DFT results

At the r2SCAN+rVV10 level, Hg2BeTe3 (Cc, #9) shows a ρ_calc of 7.35 g/cc, a formation energy ΔE_cp relative to the most competing phases of 17 meV/atom and a cohesive energy per atom of 2.39 eV per atom.